Simulation summary

compound & case & theory & remark & standard Gibbs energy change at 25 °C [kJ/mol] \\
\hline
the aqueous conversion of [Ti(C3H5O3)(OH)(H2O)3]²⁺ (distorted octahedral, singlet, ligand bound by 1 alcohol O and 1 carboxyl O, protonated at carboxyl O) to [Ti(C3H5O3)(OH)(H2O)4]²⁺ (octahedral, singlet, ligand bound by 1 alcohol O, protonated at carboxyl O) & balanced by liquid water; ligand, in any protonation state: L-lactate & PBE0-D3(BJ)/SMD//B3LYP-D4 with no outer waters & not checked against measurements & 5.7 \\
aqueous conversion of [Ba(C3H3O4)(H2O)8]⁺ (tricapped trigonal prismatic, singlet, ligand bound by 1 carboxyl O, protonated at carboxyl O) to [Ba(C3H3O4)(H2O)6]⁺ (dodecahedral, singlet, ligand bound by 2 carboxyl O, protonated at carboxyl O) & balanced by liquid water; ligand, in any protonation state: malonate & ωB97M-V/SMD//B3LYP-D4 with 12 explicit outer waters and a learned potential's vibrations & not checked against measurements; unsure by about 10 kJ/mol & 8.0 \\